DFT results

r2SCAN+rVV10 gives a shorted capacitor of polar (Pca21) Hf0.5Zr0.5O2 (001) on Ti-ended TiN(111) and under Ir(111) (8 cation planes thick, ordered alloy, rock-salt TiN and fcc Ir strained to fit the film, abrupt single-domain model, polarization counted from cubic fluorite, polarized toward the top interface) (remark: not checked against measurements; the top electrode is strained by up to 6.9%) a polarisation perpendicular to the film for its central atomic structure at E = 0, relative to Fm-3m fluorite of 69.8 μC/cm², a displacement field D in the middle of the film of 74.5 μC/cm² and a relative change in out-of-plane lattice spacing from bulk to film center at the same in-plane lattice of -0.7 %.
r2SCAN+rVV10 predicts that a shorted capacitor of wurtzite Al0.67Sc0.33N (0001) on Pt(111) and under Ti(0001) (8 cation planes thick, ordered alloy with zigzag chains of the rarer cation, fcc Pt and hcp Ti strained to fit the film, single domain, polarized away from the top interface) (remark: not checked against measurements; an electrode reconstructed; an interface reacted) has an out-of-plane zero-field polarization of the structure at the film center, relative to the layered hexagonal phase of 113.5 μC/cm², a displacement field D in the middle of the film of 116.9 μC/cm² and a relative change in out-of-plane lattice spacing from bulk to film center at the same in-plane lattice of 0.8 %.
r2SCAN+rVV10 predicts that the IrO2/o-Hf0.5Zr0.5O2/IrO2 stack in short circuit ((001)-oriented Pca2_1 film, O-terminated (100) electrodes) (8 cation planes thick, ordered alloy, rutile IrO2 strained to fit the film, abrupt single-domain model, polarization counted from cubic fluorite, with 1 O removed for each outermost cation at its top interface, polarized toward the top interface) (remark: not checked against measurements; some inner layers became tetragonal or distorted; an electrode reconstructed) has a polarisation perpendicular to the film for its central atomic structure at E = 0, relative to Fm-3m fluorite of 27.5 μC/cm², a displacement field D in the middle of the film of 22.4 μC/cm² and a relative change in out-of-plane lattice spacing from bulk to film center at the same in-plane lattice of 0.6 %.
r2SCAN+rVV10 predicts that a shorted capacitor of wurtzite Al0.86B0.14N (0001) between Nb-ended NbN(111) electrodes (8 cation planes thick, ordered alloy with zigzag chains of the rarer cation, rock-salt NbN strained to fit the film, single domain) (remark: not checked against measurements; an electrode reconstructed; an interface reacted) has an out-of-plane zero-field polarization of the structure at the film center, relative to the layered hexagonal phase of 140.0 μC/cm², a displacement field D in the middle of the film of 141.1 μC/cm² and a relative change in out-of-plane lattice spacing from bulk to film center at the same in-plane lattice of 0.2 %.
r2SCAN+rVV10 gives a shorted capacitor of polar (Pca21) Hf0.5Zr0.5O2 (001) between Ti-ended TiN(111) electrodes (8 cation planes thick, ordered alloy, rock-salt TiN strained to fit the film, abrupt single-domain model, polarization counted from cubic fluorite, with Sc in place of all the outermost cations and 1/2 O removed for each outermost cation at its top interface, polarized away from the top interface) (remark: not checked against measurements; the film became distorted at an interface) a polarisation perpendicular to the film for its central atomic structure at E = 0, relative to Fm-3m fluorite of 38.3 μC/cm², a displacement field D in the middle of the film of 34.1 μC/cm², a relative change in out-of-plane lattice spacing from bulk to film center at the same in-plane lattice of 0.5 % and a mean out-of-plane polar cation–anion displacement δz in the bulk crystal of 0.29 angstrom.
r2SCAN+rVV10 gives a wurtzite-type AlN(0001) capacitor with Ti-terminated TiN(111) electrodes at zero bias (8 cation planes thick, rock-salt TiN strained to fit the film, abrupt single-domain model, with 2/3 N added for each outermost cation at its top interface, polarized toward the top interface) (remark: not checked against measurements) an out-of-plane zero-field polarization of the structure at the film center, relative to the layered hexagonal phase of 137.4 μC/cm², a displacement field D in the middle of the film of 139.4 μC/cm², a relative change in out-of-plane lattice spacing from bulk to film center at the same in-plane lattice of 0.2 % and a mean out-of-plane polar cation–anion displacement δz in the bulk crystal of 0.59 angstrom.
r2SCAN+rVV10 predicts that a (001)-oriented tetragonal PbZr0.5Ti0.5O3 film (P4mm) sandwiched between shorted oxygen-terminated IrO2(101) electrodes (11 cation planes thick, ending in (Zr,Ti)O2, ordered alloy, rutile IrO2 strained to fit the film, abrupt single-domain model) (remark: not checked against measurements; the electrode is strained by up to 5.9%; an electrode reconstructed) has an out-of-plane polarization of the mid-film structure, evaluated at zero field of 60.9 μC/cm², a displacement field D in the middle of the film of 57.9 μC/cm² and a relative change in out-of-plane lattice spacing from bulk to film center at the same in-plane lattice of -2.1 %.
r2SCAN+rVV10 gives ferroelectric t-BaTiO3(001) (P4mm) between (001)-oriented platinum plates with no voltage across them (17 cation planes thick, ending in BaO, fcc Pt strained to fit the film, abrupt single-domain model, with Sr in place of all the outermost cations at its top interface, polarized away from the top interface) (remark: not checked against measurements) an out-of-plane polarization of the mid-film structure, evaluated at zero field of 36.6 μC/cm², a displacement field D in the middle of the film of 37.0 μC/cm², a relative change in out-of-plane lattice spacing from bulk to film center at the same in-plane lattice of 0.2 % and a mean out-of-plane polar cation–anion displacement δz in the bulk crystal of 0.14 angstrom.
r2SCAN+rVV10 predicts that a shorted capacitor of wurtzite Al0.75Y0.25N (0001) between Zr-ended ZrB2(0001) electrodes (8 cation planes thick, ordered alloy with zigzag chains of the rarer cation, AlB2-type ZrB2 strained to fit the film, abrupt single-domain model) (remark: not checked against measurements; the electrode is strained by up to 5.6%; carriers spilled into the film in r2SCAN+rVV10, so barriers and fields reflect a pinned band edge, not the interface) has an out-of-plane zero-field polarization of the structure at the film center, relative to the layered hexagonal phase of 122.5 μC/cm² and a displacement field D in the middle of the film of 128.5 μC/cm².
r2SCAN+rVV10 gives the Ni(111)/w-Al0.86Sc0.14N(0001)/Ni(111) capacitor in short circuit (8 cation planes thick, ordered alloy with zigzag chains of the rarer cation, fcc Ni strained to fit the film, abrupt single-domain model) (remark: not checked against measurements) an out-of-plane zero-field polarization of the structure at the film center, relative to the layered hexagonal phase of 124.0 μC/cm², a displacement field D in the middle of the film of 124.7 μC/cm², a relative change in out-of-plane lattice spacing from bulk to film center at the same in-plane lattice of 0.1 % and a mean out-of-plane polar cation–anion displacement δz in the bulk crystal of 0.56 angstrom.
r2SCAN+rVV10 gives a polar orthorhombic Hf0.5Zr0.5O2(111) thin film (space group Pca2_1) with iridium (111) top and bottom electrodes shorted together (6 cation planes thick, ordered alloy, fcc Ir strained to fit the film, abrupt single-domain model, polarization counted from cubic fluorite, with 1/2 O removed and 1/2 N added for each outermost cation at its top interface, polarized away from the top interface) (remark: not checked against measurements) a polarisation perpendicular to the film for its central atomic structure at E = 0, relative to Fm-3m fluorite of 34.0 μC/cm², a displacement field D in the middle of the film of 34.9 μC/cm², a relative change in out-of-plane lattice spacing from bulk to film center at the same in-plane lattice of 0.0 % and a mean out-of-plane polar cation–anion displacement δz in the bulk crystal of 0.17 angstrom.
r2SCAN+rVV10 gives ferroelectric t-PbZr0.5Ti0.5O3(001) (P4mm) between (001)-oriented palladium plates with no voltage across them (16 cation planes thick, ending in (Zr,Ti)O2 below and PbO above, ordered alloy, fcc Pd strained to fit the film, single domain, polarized away from the top interface) (remark: not checked against measurements; an interface reacted) an out-of-plane polarization of the mid-film structure, evaluated at zero field of 75.6 μC/cm², a displacement field D in the middle of the film of 73.5 μC/cm² and a relative change in out-of-plane lattice spacing from bulk to film center at the same in-plane lattice of -0.8 %.